Simulation summary

According to OFR2, Sb2GaP3 in #146 has a density of states within about 0.4 eV of the Fermi level of 0.350 states/eV per atom.